Calculated properties

BEEF-vdW run on Cu7Ag (Pmmm) finished: density ρ = 8.69 g cm⁻³, density of states at the Fermi energy = 0.30 per eV per atom
r²SCAN+rVV10 run on PrRhI (praseodymium rhodium iodide) (P3̄m1, trigonal) finished: density ρ = 6.67 g cm⁻³, signed distance to the hull of all other phases (positive above) = -14 meV atom⁻¹, density of states at the Fermi energy = 0.13 per eV per atom